Simulation summary

BaIn4Zn (P21/m, no. 11) was studied in DFT (PBEsol), where its average DOS within approximately ±0.4 eV of the Fermi level equals 0.401 states/eV per atom.
Within r2SCAN+rVV10, a Ca_Ni center in Ni2SiO4 (nickel orthosilicate) (Fd-3m, no. 227) (1 in 16) is found to have a theoretical largest gap near EF of 2.323 eV and a theoretical electronic gap between occupied and empty levels of 2.323 eV.
Within DFT (PBEsol), a Be_Ge center in L12 GeNi3 (1 in 8) is found to have a ΔE_sub of 0.8 eV.
The (100) surface plane of Ca2H4Pd (I4/mmm, no. 139) (3.5 Å film) was studied in MGGAC, where its CBM depth below vacuum equals 2.9 eV.
Within hybrid DFT (HSE06), a Sb_P^{0} center in As3In6P2Sb (P2/m, no. 10) (24-atom cell, from the pure elements) (remark: doubtful: it includes the strain energy of another functional's geometry) is found to have an E_f of 0.0 eV.
The (0001) surface plane of AuCo2Sn4 (R-3m, no. 166) (9.0 Å film) was studied in DFT (PBEsol), where its workfunction equals 4.2 eV.
Within OFR2, BrCl3Ta (C2/m, no. 12) (remark: doubtful: it includes the strain energy of another functional's geometry) is found to have a ΔHf of -1.4 eV atom⁻¹.
A neutral Gd vacancy (8-fold site) in Gd3BiO7 (Cmcm) (44-atom cell, from the pure elements) was studied in MACE-MPA-0+D3(BJ) (machine-learned potential), where its E_f equals 12.5 eV.
Within r2SCAN+rVV10+SOC, the (110) surface plane of TaZn8 (I4/mmm, no. 139) (11.6 Å film) is found to have a theoretical VBM–CBM gap of 0.0 eV.
Hf2TiCu3Ga3 (Amm2) was studied in DFT (PBEsol), where its volume equals 15 Å³ per atom.
Within hybrid DFT (HSE06), the (11-20) surface of LiSrP (P-6m2) (6.4 Å film) is found to have a theoretical VBM–CBM gap of 0.7 eV.
A (110)-oriented film of AuBa2P (about 8 Å thick (on the ordered crystal's own axes), with Bi for the outermost P) was studied in TASK, where its ionization potential (IP) equals 2.7 eV.
Within OFR2, MgRu4Ti5Zr2 (Imma, no. 74) (far pair) is found to have an average DOS within approximately ±0.4 eV of the Fermi level of 0.737 states/eV per atom.
An Ag_Mg center (next to 1 S and 3 Se) in Cd3Mg2S2Se3 (Cm, no. 8) (1 in 6) was studied in DFT (r2SCAN), where its lattice parameter a equals 21.98 Å, its length of lattice vector b equals 4.193 Å, its lattice constant c equals 5.930 Å, its mean dopant-site bond length (CN = 4) equals 2.598 Å and its relative change in mean atomic volume equals 0.059 %.
A V_In^{0} center in InSr2 (I4/mmm, no. 139) (27-atom cell) was studied in DFT (r2SCAN), where its mean outward displacement of first-shell atoms from the defect site equals 0.011 Å and its largest host-atom relaxation distance equals 0.061 Å.
Within hybrid DFT (HSE06), a F_N center (next to 3 Mo and 2 Zr) in MoN2Zr (P-6m2, no. 187) (1 in 16) is found to have an average DOS within approximately ±0.4 eV of the Fermi level of 0.281 states/eV per atom.